DFT results

| formula | space group | system | method | result | experiment |
|---|---|---|---|---|---|
| Heusler Co2MnGa | Fm-3m, #225 | +2.4% (001) biaxial strain | DFT (PBEsol) | magnetization M 1.03 μB/atom | unstrained Co2MnGa (cubic Heusler, Fm-3m): saturation moment per atom = 1.01 μB |
| BaGa4O7 | Pmn2_1, #31 | -0.5% (001) biaxial strain | DFT (PBEsol) | directionally averaged hole effective mass (harmonic mean) 2.504 mₑ; energy relative to the unstrained structure 0.301 meV/atom; average of the two in-plane principal stresses (tension taken as positive) -0.399 GPa | - |